formula	case	method	remark	thermochemical threshold at 0 K [eV]
gas-phase dissociative electron attachment e⁻ + InMe2Cl → InMeCl + CH3⁻	-	CCSD(T)//ωB97X-D3(BJ)	not checked against measurements	2.62
gas-phase dissociative electron attachment e⁻ + P(OMe)2 → P(OMe)⁻ + OCH3	-	PBE0-D3(BJ)//ωB97X-D3(BJ)	not checked against measurements	2.81
gas-phase dissociative electron attachment e⁻ + C5Me5H → C5Me5⁻ + H	parent molecule: pentamethylcyclopentadiene	ωB97M-V//ωB97X-D3(BJ)	not checked against measurements	2.02
gas-phase ion-pair formation e⁻ + GaMe(NH2)2 → Ga(NH2)2⁺ + CH3⁻ + e⁻	-	B2GP-PLYP-D3(BJ)//ωB97X-D3(BJ)	not checked against measurements	9.95
fragmentation of an isolated AsH2(SH) molecule into AsH2⁻ and SH upon electron attachment	-	r²SCAN-D4//ωB97X-D3(BJ)	not checked against measurements	1.34
the gas-phase ion-pair formation e⁻ + SiMe(OMe)3 → SiMe(OMe)2⁺ + OCH3⁻ + e⁻	-	CCSD(T)//ωB97X-D3(BJ)	not checked against measurements	9.72
electron-induced dipolar dissociation of gaseous InCl3(OH2) into Cl⁻ and InCl2(OH2)⁺	-	r²SCAN-D4//ωB97X-D3(BJ)	not checked against measurements	7.58
gas-phase dissociative ionization e⁻ + InMe2(NMe2) → InMe(NMe2)⁺ + CH3 + 2 e⁻	-	ωB97M-V//ωB97X-D3(BJ)	not checked against measurements	8.88
dissociative electron ionisation of isolated NiI(NH2) (products: NiI, NH2⁺, 2 e⁻)	-	B2GP-PLYP-D3(BJ)//ωB97X-D3(BJ)	not checked against measurements	13.41
gas-phase ion-pair formation e⁻ + Se(SiMe3)Cl → Se(SiMe3)⁺ + Cl⁻ + e⁻	-	ωB97M-V//ωB97X-D3(BJ)	not checked against measurements	7.46
gas-phase dissociative electron attachment e⁻ + ZnHMe → ZnMe + H⁻	-	CCSD(T)//ωB97X-D3(BJ)	not checked against measurements	2.69
gas-phase dissociative electron attachment e⁻ + WCl5(NEtMe) → WCl4(NEtMe)⁻ + Cl	-	r²SCAN-D4//ωB97X-D3(BJ)	not checked against measurements	-0.05
loss of H⁻ from As(O)H2 on gas-phase electron attachment to leave neutral As(O)H	-	PBE0-D3(BJ)//ωB97X-D3(BJ)	not checked against measurements	1.20
loss of F⁻ from SiF3I on gas-phase electron attachment to leave neutral SiF2I	-	CCSD(T)//ωB97X-D3(BJ)	not checked against measurements	3.45
electron-induced dipolar dissociation of gaseous CrOBr3 into O⁻ and CrBr3⁺	-	ωB97M-V//ωB97X-D3(BJ)	not checked against measurements; unsure, as CCSD(T) disagrees; a ground state's spin is unsure; spin-contaminated	12.16
the gas-phase ion-pair formation e⁻ + La(iPrCp) → La⁺ + iPrCp⁻ + e⁻	-	ωB97M-V//ωB97X-D3(BJ)	not checked against measurements; a ground state's spin is unsure; spin-contaminated; an atom's spin-orbit lowering may be too small	7.81
gas-phase ion-pair formation e⁻ + HfH(NMe2)3 → Hf(NMe2)3⁺ + H⁻ + e⁻	-	r²SCAN-D4//ωB97X-D3(BJ)	not checked against measurements	8.01
gas-phase electron–CHF2Cl collision process yielding the CHF2⁺ fragment ion, a neutral Cl atom and 2 free electrons	-	r²SCAN-D4//ωB97X-D3(BJ)	-	12.38
dissociative electron attachment to gas-phase In(allyl) yielding allyl⁻ and In	-	ωB97M-V//ωB97X-D3(BJ)	not checked against measurements; a structure keeps a stray imaginary mode	1.39
gas-phase dissociative electron attachment e⁻ + GaF3(PMe3) → GaF2(PMe3) + F⁻	-	B2GP-PLYP-D3(BJ)//ωB97X-D3(BJ)	not checked against measurements	2.34
dissociative electron ionisation of isolated Fe(CO)(NO)2 (products: Fe(CO)(NO), NO⁺, 2 e⁻)	-	r²SCAN-D4//ωB97X-D3(BJ)	not checked against measurements	12.14
loss of F⁻ from FeOF on gas-phase electron attachment to leave neutral FeO	-	PBE0-D3(BJ)//ωB97X-D3(BJ)	not checked against measurements; a ground state's spin is unsure	1.68
gas-phase dissociative electron attachment e⁻ + FeCpMe(CO) → FeCp(CO) + CH3⁻	-	PBE0-D3(BJ)//ωB97X-D3(BJ)	not checked against measurements	1.80
electron-attachment-induced fragmentation of vapor-phase SiFBr into SiF⁻ and neutral Br	-	B2GP-PLYP-D3(BJ)//ωB97X-D3(BJ)	not checked against measurements	3.10
the gas-phase ion-pair formation e⁻ + N2H2 → N2H⁺ + H⁻ + e⁻	parent molecule: diazene	PBE0-D3(BJ)//ωB97X-D3(BJ)	not checked against measurements	10.40
the gas-phase dissociative electron attachment e⁻ + Ti(O)H → TiO + H⁻	-	ωB97M-V//ωB97X-D3(BJ)	not checked against measurements	1.90
gas-phase dissociative electron attachment e⁻ + HfF4(OMe2) → HfF3(OMe2) + F⁻	-	PBE0-D3(BJ)//ωB97X-D3(BJ)	not checked against measurements	3.63
the gas-phase dissociative electron attachment e⁻ + AsO2F → AsO2 + F⁻	-	ωB97M-V//ωB97X-D3(BJ)	not checked against measurements	0.48
dissociative (e,2e) reaction of gas-phase SiHFClBr leading to neutral SiFClBr and the H⁺ ion	-	ωB97M-V//ωB97X-D3(BJ)	not checked against measurements	17.42
gas-phase dissociative electron attachment e⁻ + Si(nBu)F2 → SiF2⁻ + nBu	-	r²SCAN-D4//ωB97X-D3(BJ)	not checked against measurements	1.27
the gas-phase dissociative electron attachment e⁻ + Si2H4 → Si2H3 + H⁻	parent molecule: disilene	r²SCAN-D4//ωB97X-D3(BJ)	not checked against measurements	2.63
electron-attachment-induced fragmentation of vapor-phase AsFCl2 into AsFCl⁻ and neutral Cl	-	PBE0-D3(BJ)//ωB97X-D3(BJ)	not checked against measurements	1.93